{"formula": "Sn2In2AuSb", "sg": "R-3m", "xc": "PBEsol", "remark": "doubtful", "density of states N(E) averaged over approximately EF ± 0.4 eV [states/eV per atom]": 0.504}
{"formula": "Hf3Fe2Ni", "sg": "P4/mmm", "xc": "LAK", "density of states N(E) averaged over approximately EF ± 0.4 eV [states/eV per atom]": 0.630}